Calculated properties

r2SCAN+rVV10 gives C10H24CdCl2N4S2 (P-1) a stiffness matrix element C11 of 34.1 GPa, a stiffness matrix element C12 of 13.4 GPa, a stiffness matrix element C13 of 13.3 GPa, a stiffness matrix element C22 of 23.6 GPa, a stiffness matrix element C23 of 11.9 GPa and a stiffness matrix element C33 of 16.3 GPa.

r2SCAN meta-GGA gives LiTaFeGe (F-43m) an occupation n_5d per Ta atom of 4.2, a centre of gravity of the occupied Ta 5d states with respect to the top of the valence band of -2.32 eV, an occupation n_3d per Fe atom of 7.1, a centre of gravity of the occupied Fe 3d states with respect to the top of the valence band of -1.48 eV, an occupation n_4s per Ge atom of 1.3 and a centre of gravity of the occupied Ge 4s states with respect to the top of the valence band of -9.65 eV.

r2SCAN+rVV10 gives CaCuScTe₃ (P2₁/m) an occupation n_3d per Cu atom of 9.8, a centre of gravity of the occupied Cu 3d states with respect to the top of the valence band of -2.59 eV, an occupation n_3d per Sc atom of 1.7, a centre of gravity of the occupied Sc 3d states with respect to the top of the valence band of -2.74 eV, an occupation n_5s per Te atom of 1.8 and a centre of gravity of the occupied Te 5s states with respect to the top of the valence band of -11.37 eV.

r2SCAN meta-GGA gives FrLiAm₂O₄ (Cmcm) a volume magnetization μ_0M of 1.05 T and a Fermi-level spin polarization of 100 %.